Simulation summary

Cu3KTe3 in R-3 by HSE06 => density 5.23 g/cm³, energy above competing phases 55 meV/atom
Mn2MgO4 in I41/amd by r2SCAN+U => density 4.30 g/cm³, energy above competing phases -5 meV/atom
YLiSiO4 in P21/c by r2SCAN => density 3.76 g/cm³, energy above competing phases -8 meV/atom, cohesive energy 6.36 eV/atom
IrHf3 in I-42m by r2SCAN => density 15.03 g/cm³, energy above competing phases 28 meV/atom, cohesive energy 7.13 eV/atom, states at Fermi level 0.95 per eV per atom
BiSmTe3 in R3m by r2SCAN+D4 => density 6.90 g/cm³, energy above competing phases 35 meV/atom
Sc2GeTe in R-3m by r2SCAN+rVV10 => density 5.21 g/cm³, energy above competing phases 20 meV/atom, cohesive energy 4.95 eV/atom, states at Fermi level 0.14 per eV per atom
Hg3P8 in P-3m1 by r2SCAN+D4 => density 4.92 g/cm³, energy above competing phases 92 meV/atom
Al3Sc9N2 in P-3m1 by r2SCAN => density 3.29 g/cm³, energy above competing phases 35 meV/atom, cohesive energy 4.95 eV/atom, states at Fermi level 0.76 per eV per atom